Calculated properties

Q: What does LAK on r2SCAN geometries give for an O atom (bonded to 1 In and 2 Ga at 1.84 to 2.14 Å) in low-density amorphous InGaZnO₄ (5.24 g/cm³) (quenched, defect-free, sample ID 7) (remark: such values missed their lab check; a learned potential made the glass)?
A: The quadrupole coupling C_Q of ¹⁷O is 4.84 MHz.